{"formula": "ordered Ga0.6Al0.4As0.6Sb0.4", "sg": "Cm", "case": "substitutional Si on the As site (Si_{As}) (next to 1 Al and 3 Ga), 1 of 9 replaced", "xc": "mTASK", "calculated widest gap in the density of states around E_F [eV]": 1.633, "calculated ε(lowest unoccupied) − ε(highest occupied) [eV]": 0.000}